When the (1-10) surface of C4P2F12 (P-1) is calculated with r²SCAN+rVV10, the surface energy per unit area is 0.09 J/m².
When the (10-11) surface of ZrOsGe (P-62m) is calculated with r2SCAN meta-GGA, the surface energy per unit area is 2.17 J/m².
When the rhombohedral Zn<sub>3</sub>In<sub>2</sub>Se<sub>6</sub> (02-21) surface (R3, No. 146) is calculated with r²SCAN+rVV10 (remark: may be polar), the surface energy per unit area is 0.62 J/m².
We ran r2SCAN meta-GGA on the orthorhombic NiGaAlO<sub>4</sub> (211) surface (Imma, No. 74) (remark: may be polar) and found that its surface energy per unit area is 1.80 J/m².